Computed values

We ran hybrid DFT (HSE06) on NaHg2GaS4 in I-42m (+1.5% biaxial strain in the (001) plane) and found that its calculated band gap is 1.65 eV.
When V2S3 in R-3c is calculated with HSE03, the calculated band gap is 0.00 eV.
When bismuth diselenide (BiSe2) in C2/m, No. 12 is calculated with GLLB-SC, the calculated band gap is 1.42 eV.
When LaAgCs2Cl6 in Fm-3m, No. 225 is calculated with DFT (LDA), the calculated band gap is 3.43 eV.
We ran LDA+U on U3ReO12 in Im-3m (+2.25% biaxial strain in the (110) plane) and found that its calculated band gap is 1.40 eV.
When elemental chlorine (Cl) in Cmce, No. 64 (at 3 GPa) is calculated with DD-PBE0, the calculated band gap is 4.84 eV.
When Al4NiY2Ge2 in I4/mmm, No. 139 is calculated with MS-B86bl, the calculated band gap is 0.00 eV.
When γ-trigermanium tetranitride in Fd-3m, No. 227 (-0.8% biaxial strain in the (110) plane) is calculated with r2SCAN50, the calculated band gap is 6.34 eV.
When MgAs2 in Cmce, No. 64 (on the lattice of MgP2) is calculated with DFT (PBEsol) (remark: doubtful: the gap is so narrow that the bands may be crossed or inverted), the calculated band gap is 0.06 eV.
When copper(I) tetracyanoborate (CuBC4N4) in P-43m, No. 215 is calculated with GW (G₀W₀@r2SCAN), the calculated band gap is 5.08 eV.
We ran DFT (r2SCAN) on GaIn2LiI4 in P2/m, No. 10 and found that its calculated band gap is 1.32 eV.
We ran HSE06+D3(BJ) on HgN6 in P21/c (-1.5% biaxial strain in the (100) plane) and found that its calculated band gap is 3.63 eV.
We ran hybrid DFT (HSE06) on Ru3Ni3Ge2Si2 in Cm (on the lattice of Co3Ni3Ge2Si2) and found that its calculated band gap is 0.00 eV.
When Mg4CaSr5Ba6 in C2/m, No. 12 (+2% biaxial strain in the (010) plane) is calculated with DFT (PBEsol), the calculated band gap is 0.00 eV.
When CoNb15 in Cmmm, No. 65 is calculated with HSEsol, the calculated band gap is 0.00 eV.
When Ni5Co2Fe5 in C2/m, No. 12 is calculated with PBEsol+DMFT, the calculated band gap is 0.00 eV.
We ran PBE0-1/3 on SrHOCl in C2/m, No. 12 and found that its calculated band gap is 7.93 eV.
We ran hybrid DFT (HSE06) on Hf3ZrFe8 in R3m and found that its calculated band gap is 0.00 eV.
We ran MS-B86bl on Ca2Sr2Si3GeN4 in Pm, No. 6 and found that its calculated band gap is 0.00 eV.
We ran vdW-DF on ScRhGa in Pnma and found that its calculated band gap is 0.00 eV.
We ran HLE17 on ScZrTaO6 in P-31c and found that its calculated band gap is 3.53 eV.
We ran rMS-RPBEl on Ir5MnV4 in P4/mmm, No. 123 and found that its calculated band gap is 0.00 eV.
We ran DFT (LDA) on PbSr3S4 in P4/mmm, No. 123 (on the lattice of Sr3CaS4) and found that its calculated band gap is 1.12 eV.
We ran rVV10 on C6H8B2O4 in P-1, No. 2 (-1.2% biaxial strain in the (010) plane) and found that its calculated band gap is 3.14 eV.